{"compound": "CdFe2Y3", "space_group": "P4/mmm", "method": "PBEsol", "remark": "without LO-TO splitting", "top optical phonon [cm-1]": 182}
{"compound": "RhCu2Al", "space_group": "F-43m", "method": "PET-OMat-S (machine-learned potential)", "volume [Å³/atom]": 12.9}